DFT results

* trigonal ordered Hg0.5Zn0.5S [No. 156]: LDA V/N 21.6 Å3/atom
* trigonal ordered Mg0.5Zn0.5O [No. 164], +1.2% uniaxial strain along [11-20]: PBEsol (remark: without LO-TO splitting) highest Γ-point phonon frequency 637 cm-1
* tetragonal Ni5PtCoFe [No. 123], -2.4% uniaxial strain along [110]: PBE net magnetic moment μ 1.01 μB per atom
* tetragonal Pt2CrDy3Sb3 [No. 109]: PBE V/N 24.0 Å3/atom